compound, case, method, remark, "minimum removal energy over the sites sampled, any ligands coming from the surface [eV]"
initially clean a-HfO₂ after O → 2 Br exchange at 5.0 O sites per nm², "removal of one surface atom as HfBr4(g), A = 1.20 nm² per surface cell", RPBE//r²SCAN+rVV10, "not checked against measurements; a rebuilt layer, which a real surface needn't reach; an upper bound; one patch of a glass that a learned potential made", -0.69
"bare Al(100) following fluorine adsorption, 0.8 × 10¹⁴ cm⁻² F added", "removal of one surface atom as Al(g), A = 1.27 nm² per surface cell", r²SCAN+rVV10, not checked against measurements; an upper bound, 4.14